Within HSE06 on r2SCAN geometries, an O atom (bonded to 2 In and 2 Ga; 3.66 Å from the defect) at an O vacancy (charge +2; the missing O was bonded to 2 In and 1 Zn; nearest metals In at 2.2 Å, In at 2.4 Å, Zn at 2.6 Å, Zn at 3.7 Å and Zn at 3.7 Å) in amorphous InGaZnO4 of low density (5.53 g/cm³) (remark: such values missed their lab check; a learned potential made the glass) is found to have a quadrupole coupling C_Q of ¹⁷O of 1.66 MHz.
Within HSE06 ΔSCF, the mean line of the regular Si atoms inside the Si in a stack of Al2O3/SiO2 on Si(001) (remark: one small model of the interface) is found to have a core-level Si 2p binding energy (from the valence band maximum of Si, calibrated to one measured line) of 99.16 eV.